PBE0-D3(BJ) predicts that the gas-phase reaction Hacac → CH3CCC(CH3)O + H2O (Hacac: acetylacetone (enol)) (remark: the same calculation in ωB97M-V missed its lab check on main-group barriers) has an activation enthalpy at 298 K (one step) of 372.5 kJ/mol and a ΔS‡(298 K, 1 bar), single step of 14 J/(mol K).